PBEsol gives a S dopant on a B site in AlB2-type YB₂ (1 in every 16 substituted) a mean density of states in a window of roughly ±0.4 eV centred on E_F of 0.285 states/eV per atom. PBEsol gives a neutral native As interstitial in trigonal InGa₂AsSb₂ (P3m1, trigonal) (24-atom supercell) a mean density of states in a window of roughly ±0.4 eV centred on E_F of 0.180 states/eV per atom. LDA gives cubic NaSbO₃ (Pm3̄m, cubic) a mean density of states in a window of roughly ±0.4 eV centred on E_F of 0.040 states/eV per atom. PBEsol predicts that orthorhombic Ti₂WMoSi₄ (Pmm2, orthorhombic) has a mean density of states in a window of roughly ±0.4 eV centred on E_F of 0.449 states/eV per atom. PBE predicts that Cd substituting for Bi in Cu2BiSb (P-6m2) (under -2% of biaxial strain in the (0001) plane, 12.5% Cd) has a mean density of states in a window of roughly ±0.4 eV centred on E_F of 0.402 states/eV per atom. r²SCAN gives orthorhombic Ti₂Ni₂GeSi (Pmn2₁, orthorhombic) a mean density of states in a window of roughly ±0.4 eV centred on E_F of 0.468 states/eV per atom. r²SCAN gives an O dopant on a N site (next to 2 Nb and 4 Zr) in orthorhombic ZrNbN₂ (Pmma, orthorhombic) (x_O = 25%) a mean density of states in a window of roughly ±0.4 eV centred on E_F of 0.299 states/eV per atom. PBE gives Re2WMoO12 (P4mm) a mean density of states in a window of roughly ±0.4 eV centred on E_F of 0.164 states/eV per atom. rVV10 gives trigonal HfPtSe₂Te₂ (P3m1, trigonal) a mean density of states in a window of roughly ±0.4 eV centred on E_F of 0.225 states/eV per atom. PBEsol predicts that an As dopant on a Si site (site 1 of 3) in monoclinic Pt₂Ni₆GeSi₃ (Pm, monoclinic) (1 in every 6 substituted) has a mean density of states in a window of roughly ±0.4 eV centred on E_F of 0.346 states/eV per atom. LDA gives a B dopant on a N site in orthorhombic V₃GeN (Cmcm, orthorhombic) (1 in every 6 substituted) a mean density of states in a window of roughly ±0.4 eV centred on E_F of 0.771 states/eV per atom. PBE gives tetragonal FeGa₂Se₄ (P4̄2m, tetragonal) a mean density of states in a window of roughly ±0.4 eV centred on E_F of 0.303 states/eV per atom and a highest spin moment of any atom of 3.076 Bohr magnetons. PBEsol predicts that PtPd2NiSi4 (Pm) has a mean density of states in a window of roughly ±0.4 eV centred on E_F of 0.281 states/eV per atom. PBE gives a neutral Si monovacancy (site 2 of 3) in orthorhombic ordered W₀.₇₅Mo₀.₂₅Si₂ (Immm, orthorhombic) (36-atom supercell) a mean density of states in a window of roughly ±0.4 eV centred on E_F of 0.296 states/eV per atom. LDA predicts that cubic Hf₄C₃N (Pm3̄m, cubic) has a mean density of states in a window of roughly ±0.4 eV centred on E_F of 0.194 states/eV per atom. PBE predicts that orthorhombic VW₂NbS₈ (Pmm2, orthorhombic) has a mean density of states in a window of roughly ±0.4 eV centred on E_F of 0.312 states/eV per atom, a spin polarization near the Fermi level of -13.34 % and a highest spin moment of any atom of 0.945 Bohr magnetons.